| Formula | Symmetry | Method | dNN(Au–Au) [Å] | Shortest Au–Sn distance [Å] | Shortest Ba–Au distance [Å] |
|---|---|---|---|---|---|
| Au2 Ba2 Sn1 | C2/c, #15 | r2SCAN | 2.85 | 2.90 | 3.35 |